Simulation summary

When a neutral strontium vacancy defect (Vac_Sr) in tetragonal strontium rhodium silver antimonide Sr2Rh3AgSb4 (space group P-4m2, No. 115) (30-atom host supercell) is calculated with PBEsol, the electronic density of states near the Fermi level (within about 0.4 eV) is 0.603 states/eV per atom.
We ran LDA on a neutral zinc vacancy defect (Vac_Zn) in tetragonal ordered Mg0.8Zn0.2Rh (space group P4/mmm, No. 123) (40-atom host supercell) and found that its electronic density of states near the Fermi level (within about 0.4 eV) is 0.940 states/eV per atom.
When tantalum at the titanium position (Ta_Ti) in L12 TiPd3 (1/8 substitution) is calculated with WC (remark: doubtful), the electronic density of states near the Fermi level (within about 0.4 eV) is 1.105 states/eV per atom.
We ran HISS on orthorhombic Ca6Pt5Au intermetallic (space group Immm, No. 71) and found that its electronic density of states near the Fermi level (within about 0.4 eV) is 0.182 states/eV per atom.
We ran r2SCAN+D3(BJ) on a neutral molybdenum vacancy defect (Va_Mo) (next to 3 S and 3 Se) in trigonal MoVS3Se (space group P3m1, No. 156) (36-atom host supercell) and found that its electronic density of states near the Fermi level (within about 0.4 eV) is 0.321 states/eV per atom, its spin polarization near the Fermi level is -21.88 %, its net spin magnetisation per cell is 6.025 Bohr magnetons and its largest on-site spin moment is 0.967 Bohr magnetons.
When Al substituting for Ga (next to 6 Ga, 3 Rh, 4 Ru and 1 Sc) in ScRu2RhGa4 (space group R-3m) (1 in 16) is calculated with HSE06, the electronic density of states near the Fermi level (within about 0.4 eV) is 0.227 states/eV per atom.
When monoclinic zirconium tantalum platinum germanide ZrTaPtGe2 (space group Cm, No. 8) is calculated with vdW-DF3-opt2, the electronic density of states near the Fermi level (within about 0.4 eV) is 0.484 states/eV per atom.
We ran r2SCAN on manganese at the ruthenium position (Mn_Ru) in skutterudite PrRu4As12 (1/8 substitution) and found that its electronic density of states near the Fermi level (within about 0.4 eV) is 0.424 states/eV per atom, its spin polarization near the Fermi level is 42.52 %, its net spin magnetisation per cell is 7.31 Bohr magnetons and its largest on-site spin moment is 2.918 Bohr magnetons.